DFT results

- Nb2TaN3 (space group C2/m), at 5 GPa: DFT (LDA) density of states within about 0.4 eV of the Fermi level 0.384 states/eV per atom
- InGaP2 (space group R-3m): DFT (PBE) volume 19.2 Å³ per atom
- ordered W0.5Mo0.5S2, two-dimensional structure, +2% uniaxial strain in its plane, at right angles to a shortest lattice vector: HSE06@PBE computed smallest direct gap 2.171 eV
- Ni5Pt4Fe3 (space group Amm2), +4.5% biaxial strain in the (010) plane, other dimensions held: DFT (PBEsol) net magnetic moment 1.20 μB per atom
- Cu7InO4 (space group P2/m): DFT (PBE) (remark: doubtful: the gap is so narrow that the bands may be inverted) mean electron effective mass 0.20 electron masses
- corundum-type In2O3, +3% shear strain between [1-100] and [0001]: DFT (LDA) computed smallest direct gap 1.179 eV [experiment: In2O3 (Ia-3): optical gap = 3.75 eV (direct, undoped)]
- TaNbS2F4 (space group P4/mmm), -1% uniaxial strain along [100]: DFT (PBEsol) lattice constant c 9.350 Å, density 4.522 g/cm³, mean distance to the nearest neighbour 2.089 Å, shortest distance from Nb to its first shell of neighbours 2.005 Å, longest distance from Nb to its first shell of neighbours 2.027 Å, mean transverse strain 0.059 %
- Ni2CoSi6 (space group I4/mmm): RPBE density of states within about 0.2 eV of the Fermi level 0.170 states/eV per atom
- ordered ReS0.5Se1.5 (space group P3m1), on the lattice of W2SSe3: PBE+D3(BJ) density of states within about 0.2 eV of the Fermi level 0.849 states/eV per atom
- Li2S (space group Pn-3m): PBE+D3 (remark: doubtful: it includes the strain energy of another functional's geometry) formation energy -1.06 eV per atom [experiment: Li2S (Fm-3m): formation enthalpy = -446 kJ/mol (298 K)]
- WHfN2 (space group P-6m2): DFT (PBE) density of states within about 0.2 eV of the Fermi level 0.178 states/eV per atom, mean Fermi velocity 2.841 10⁵ m/s
- NbVN2 (space group P3m1), +2% uniaxial strain along [1-100]: PET-MAD-S 1.6 (machine-learned potential) energy relative to the unstrained cell 1.644 meV/atom, uniaxial stress, positive in tension 2.343 GPa
- Ge2Zn3As2O2 (space group I4/mmm): DFT (r2SCAN) computed band gap 0.00 eV
- IrEuGe3 (space group I4mm): PET-OMat-S (machine-learned potential) volume 20.3 Å³ per atom
- In3Y3Sc2O12 (space group R3): DFT (PBEsol) (remark: doubtful) hole mass (harmonic mean over directions) 2.872 m_e
- HfPbNP, two-dimensional structure: DFT (PBE) (remark: doubtful) work function 4.63 eV